Calculated properties

Q: What does r2SCAN meta-GGA give for an O atom (bonded to 3 In; 3.42 Å from the defect) at an O vacancy (charge +2; the missing O was bonded to 4 In; nearest metals In at 2.3 Å, In at 2.7 Å, In at 2.7 Å, In at 2.9 Å and In at 3.5 Å) in a-In-Zn-O (cation ratio In:Zn = 5:1) (remark: not checked against measurements; a learned potential made the glass; includes a lasting rearrangement of the glass; without the cell's charged background, about 0.2 eV higher per unit of positive charge; with the core hole its sign may differ)?
A: The initial-state O 1s binding-energy shift (relative to its element's mean in the defect-free film) is 0.08 eV and the initial-state O 1s binding-energy shift (relative to the same atom without the defect) is 0.11 eV.